Ir substituting for Pt in Pt2PdSi4 (R-3m) (1 in 8) was studied in HSE12s, where its density of states within about 0.4 eV of the Fermi energy equals 0.265 states/eV per atom. the monoclinic S4 Sn1 Zr1 (1 0 0) surface (P2$_1$) (12.5 Å slab) was studied in r2SCAN+D3(BJ)-ATM, where its theoretical smallest valence-to-conduction band gap at the same k-point equals 0.931 eV. triclinic Cu1 Mo1 O8 W1 Y1 (P1) was studied in r²SCAN, where its E$_{form}$ equals -2.42 eV per atom. Within r²SCAN, orthorhombic S2 Sc2 Se1 (Immm) is found to have a theoretical largest energy gap near the Fermi level of 1.571 eV and a theoretical E$_{LUMO}$ − E$_{HOMO}$ of 1.571 eV. Within r2SCAN+D3(BJ), monoclinic Nb2 O6 S2 Ta1 W1 (Cm) is found to have a calculated density of 6.842 g/cm^3, a ⟨d$_{NN}$⟩ of 2.104 Å, a lattice parameter along the a axis of 22.45 Å, a b of 3.011 Å, a lattice constant c of 5.228 Å and a lattice parameter β (conventional cell) of 102.5 °. rhombohedral TaS$_2$ (tantalum disulfide) (R$\bar{3}$m) was studied in HSEsol, where its theoretical electronic band gap equals 0.00 eV. Within PBEsol, a neutral strontium vacancy defect (Vac$_{Sr}$) in rhombohedral B2 O6 Pb1 Sr1 (R$\bar{3}$) (40 atoms/cell) is found to have a total spin magnetic moment of the cell of 2 μB and a maximum local spin moment of 0.111 μB. Within PBEsol, the (10$\bar{1}$0) surface of hexagonal NiGe (nickel germanide) (P6/mmm) (14.3 Å slab) is found to have a surface energy γ of 1.55 J/m^2. Within PBEsol, the orthorhombic Co1 Fe2 Ni3 (0 1 0) surface (Cmmm) (15.7 Å slab) is found to have a magnetic moment of 1.50 μ_B/atom. the tetragonal Nb2 Ta1 (0 0 1) surface (I4/mmm) (4.9 Å slab) was studied in r2SCAN+SOC, where its density of states within about 0.2 eV of the Fermi energy equals 0.886 states/eV per atom. Within r²SCAN, phosphorus substituting for oxygen (P$_{O}$) (2-fold site) in orthorhombic vanadium pentoxide (Pmmn) (1-in-20 replacement) (remark: doubtful: two programs disagree under PBEsol) is found to have a ΔE$_{sub}$ of 5.62 eV. Zinc substituting for palladium (Zn$_{Pd}$) (next to 11 Ag and 1 Pd) in orthorhombic Ag13 Pd3 (Amm2) (1-in-6 replacement) was studied in PET-OMAD-S (machine-learned potential), where its ΔE$_{sub}$ equals -0.13 eV.